## Ra3Ta2VO9 (P-3m1, #164)
r2SCAN+U shifted to the HSE06 gap results
computed energy difference ΔE (absorption onset minus band gap): 0.34 eV
E_onset (direct absorption, α = 10/μm): 2.80 eV
optical absorption coefficient for vertical transitions at a wavelength of 589 nm: 0.00 per μm
ideal solar cell efficiency for a 0.5 μm thick absorber with direct absorption only: 8.5 %